crystal	symmetry	case	theory	remark	result	expt.
Al2B5N4Sb3	R3m	-	rev-vdW-DF2	-	volume 12.6 Å³ per atom	-
Rh2CoAl3	P4/mmm	-	r²SCAN	-	formation energy -0.97 eV per atom	-
WV2S2Se4	P3m1	spin-restricted	rev-vdW-DF2	-	volume 19.7 Å³ per atom	-
Nb3Mn5Co3Zn	P3m1	ε_[0001] = +0.75%, uniaxial	PBEsol	-	density of states within about 0.4 eV of the Fermi level 1.174 states/eV per atom; spin polarisation near the Fermi level -3.55 %; largest spin moment on one atom 0.703 μB; energy relative to the unstrained cell 0.563 meV/atom; uniaxial stress, positive in tension 2.104 GPa	-
YCrRh6	P4/mmm	-	r²SCAN	-	formation energy -0.27 eV per atom	-
CTe2	Pbcn	under 2 GPa pressure	r2SCAN+D3(BJ)	-	longest distance from C to its first shell of neighbours 1.907 Å; change in volume -19.87 %	-
Np	P4/nmm	+2% biaxial strain in the (001) plane	r²SCAN	-	lattice constant a 4.662 Å; lattice constant c 3.411 Å; density 21.24 g/cm³; mean distance to the nearest neighbour 2.552 Å; shortest distance from Np to its first shell of neighbours 2.552 Å; longest distance from Np to its first shell of neighbours 2.552 Å	unstrained Np (β (Ad), P4/nmm): a = 4.9, c = 3.39 Å (form stable at 278-540 C); unstrained Np (β, tetragonal, P4/nmm): density = 19.36 g/cm³ (phase stable 553-850 K)
Ta3WAs4	P-1	-	TPSS	doubtful: it includes the strain energy of another functional's geometry	formation energy -0.36 eV per atom	-